{"compound": "infinite-layer CaCuO2", "system": "biaxially strained by +1% in the (100) plane", "method": "HSE06", "volume [Å³/atom]": 11.9}